When BiSn4Se5 in I4, tetragonal is calculated with r2SCAN+rVV10, the Sn–Se nearest-neighbor distance is 2.85 Å and the Bi–Se nearest-neighbor distance is 2.98 Å.